Calculated properties

splitting of RuCl2(CO)3* into RuCl2(CO)2* and CO* on the (0001) face of ruthenium with preadsorbed silicon at 11.8 × 10¹⁴ cm⁻², 1.02 nm² cell by optB88-vdW//rev-vdW-DF2 (remark: the same calculation in rev-vdW-DF2 missed its lab check on clean surfaces' barriers; the surface itself rearranges; an adsorbed state may be short-lived; it may split as it lands; the layer has a lower arrangement that the search missed; the barrier may be too high, as the path starts above the reactants' lowest state; the layer rearranges into a lower form than its reference) -> Ea from the adsorbed reactant 1.07 eV
thermal ALD of ScSi on Sc/Si-terminated ScSi(010) (axes c < a < b) from ScCp2Cl, then SiH2I2, doses: 10 Pa for 2 s then 100 Pa for 10 s, with 5 s purges by a mean-field microkinetic model on optB88-vdW//rev-vdW-DF2 (worse than guessing on published processes) (remark: this model missed its lab check; the model has no silicide that is richer in Si; the model has no sink for the precursor's carbon, so any that stays limits growth; some by-products' volatility is assumed; no growth of ScSi; that may be false, as this functional puts deposition too far uphill) -> net GPC (Sc, 100 °C) 0.00 atoms/nm²
amorphous 1:1:2 indium-gallium-zinc oxide, O atom (bonded to 1 Ga and 2 Zn; 3.06 Å from the defect) at an O vacancy (charge +2; the missing O was bonded to 1 Ga and 3 Zn; nearest metals Zn at 2.2 Å, Zn at 2.3 Å, Zn at 2.3 Å, Ga at 2.7 Å and Zn at 3.2 Å) by LAK on r2SCAN geometries (remark: such values missed their lab check; a learned potential made the glass) -> nuclear quadrupole coupling constant C_Q of ¹⁷O 4.18 MHz
hydroxylated α-Al2O3(0001) surface with 15.3 bridging OH groups per nm², band of the C-C stretch of CH2 bonded to C and Ru (mixed with the C-C stretch of CH3 bonded to C; the lower in wavenumber of 2 such; one mode per cell) at the reacting site after the step Ru(dmbd)(CO)3 → Ru(dmbd)(CO)2* + CO (dmbd = 2,3-dimethylbutadiene), 1.4 nm² cell by r2SCAN+rVV10 (remark: the product may have lower forms) -> mean length of the bonds involved in the stretch 1.437 Å, Cartesian force constant of the bonded pair projected onto the bond axis 27.0 eV/Å², relative weight of the specified vibration in the band 46 %